{"formula": "ScPd2Cu", "sg": "P4/mmm", "case": "Cd substituting for Pd, 1 in 16", "xc": "PBEsol", "ΔE_sub [eV]": 2.3}
{"formula": "RuNi3Al4", "sg": "P4/mmm", "case": "Pt substituting for Ni (next to 8 Al and 6 Ni), 1 in 12", "xc": "AM05", "remark": "doubtful: it includes the strain energy of another functional's geometry", "ΔE_sub [eV]": -0.6}
{"formula": "rhombohedral GeAs2Te4", "sg": "R-3m, rhombohedral", "case": "Sc_Te (3-fold site), 1 in 16", "xc": "r2SCAN+rVV10", "remark": "doubtful", "ΔE_sub [eV]": -1.8}
{"formula": "rhombohedral lanthanum aluminate", "sg": "R-3c, rhombohedral", "case": "Pd_Al, 1 in 8", "xc": "HSE06", "remark": "doubtful: it includes the strain energy of another functional's geometry", "ΔE_sub [eV]": 8.6}
{"formula": "rhombohedral K5CuSb2", "sg": "R-3m, rhombohedral", "case": "Ag_Cu, 1 in 4", "xc": "r²SCAN", "ΔE_sub [eV]": -0.3}
{"formula": "CaMo6S8", "sg": "R-3", "case": "Cl substituting for S (next to 1 Ca and 3 Mo), 1 in 16", "xc": "HSE06", "remark": "doubtful: it includes the strain energy of another functional's geometry", "ΔE_sub [eV]": -0.5}
{"formula": "BaSF", "sg": "C2/m", "case": "Cs substituting for Ba, 1 in 8", "xc": "HSE06", "ΔE_sub [eV]": 3.9}
{"formula": "monoclinic LaYTa2O8", "sg": "C2, monoclinic", "case": "Nb_Ta (site 1 of 2), 1 in 4", "xc": "r²SCAN", "ΔE_sub [eV]": 0.4}
{"formula": "rhombohedral AsP3", "sg": "R3m, rhombohedral", "case": "Se_As, 1 in 16", "xc": "HSE06+D3(BJ)", "remark": "doubtful: it includes the strain energy of another functional's geometry", "ΔE_sub [eV]": 1.0}
{"formula": "orthorhombic Zr3AlN", "sg": "Cmcm, orthorhombic", "case": "Hf_Zr (14-fold site), 1 in 18", "xc": "optPBE-vdW", "ΔE_sub [eV]": 0.1}
{"formula": "Cd5Hg3S8", "sg": "P3m1", "case": "I substituting for S (site 3 of 8), 1 in 24", "xc": "r²SCAN", "ΔE_sub [eV]": 0.6}
{"formula": "orthorhombic In2GaBAs4", "sg": "Pmm2, orthorhombic", "case": "C_As (next to 2 B), 1 in 16", "xc": "HSE06", "remark": "doubtful: it includes the strain energy of another functional's geometry", "ΔE_sub [eV]": 2.1}
{"formula": "monoclinic Rb2Na2ThO4", "sg": "C2/m, monoclinic", "case": "Ca_Na, 1 in 6", "xc": "PET-OMat-S (machine-learned potential)", "ΔE_sub [eV]": -1.5}
{"formula": "tetragonal Ba4Hf3S10", "sg": "I4/mmm, tetragonal", "case": "Bi_Hf (site 2 of 2), 1 in 6", "xc": "PET-OMat-S (machine-learned potential)", "ΔE_sub [eV]": 5.2}
{"formula": "cubic YRuGa3", "sg": "Pm-3m, cubic", "case": "Zn_Ga (10-fold site), 1 in 18", "xc": "PET-OMAD-S (machine-learned potential)", "ΔE_sub [eV]": 0.4}
{"formula": "monoclinic Mo3VSe7Te", "sg": "Cm, monoclinic", "case": "I_Se (site 3 of 5), 1 in 28", "xc": "LDA", "remark": "doubtful: it includes the strain energy of another functional's geometry", "ΔE_sub [eV]": 0.2}